| Crystal | Space group | Functional | Result |
|---|---|---|---|
| monoclinic InAu6Ag2 | C2/m | r2SCAN | imaginary dielectric function ε_2 (interband only) at 0.5 eV 118; imaginary dielectric function ε_2 (interband only) at 0.75 eV 43; imaginary dielectric function ε_2 (interband only) at 1 eV 20; imaginary dielectric function ε_2 (interband only) at 1.25 eV 10; imaginary dielectric function ε_2 (interband only) at 1.5 eV 6.1; imaginary dielectric function ε_2 (interband only) at 2 eV 4.0 |
| orthorhombic Au3Ca2Ba | Cmmm | r2SCAN | imaginary dielectric function ε_2 (interband only) at 3 eV 7.7; imaginary dielectric function ε_2 (interband only) at 5 eV 5.6 |